DFT results

Q: What does HSE06 ΔSCF on r2SCAN+rVV10 geometries give for a C atom (bonded to H and 2 C) of intact adsorbed hexafluoroacetylacetone (enol) on a-Si2N2O with 1.7 NH2/nm², 3.4 OH/nm² and 3.4 NH/nm² (adsorption density 0.85 nm⁻²) (remark: not checked against measurements; one small patch, and a learned potential made the glass; the surface is metastable, as it has a lower form; at best metastable, as a reacted form is lower)?
A: The C 1s binding energy shift vs. C bound to H and 2 C in gaseous hexafluoroacetylacetone is -2.09 eV.

Q: What does DD-RSH-CAM give for interstitial Mn in Pb2ZrTiO6 in R3m (remark: a lower state may be missing; this method missed its lab check on levels)?
A: The ZPL energy for hole capture by the +2 charge state is 2.41 eV, the Franck–Condon shift for hole capture at charge +2 is 1.62 eV, the mean energy of the phonons coupled to hole capture by a centre of charge +2 is 57 meV, the lower limit of the Huang-Rhys parameter for hole capture at q = +2 is 28.3 and the classical hole capture barrier from the configuration coordinate diagram (initial charge +2) is 0.10 eV.